Simulation summary

| crystal | method | remark | work of separation [J/m²] |
|---|---|---|---|
| (22$\bar{4}$1) twin–matrix interface in WC-type WC | DFT (r2SCAN) | not checked against measurements | 4.48 |
| the Σ9 (221)[1-10] symmetric tilt grain boundary in CsCl-type NiAl | DFT (r2SCAN) | not checked against measurements; a lower structure may exist; the cut leaves faces that lie above the crystal's plain ones | 4.05 |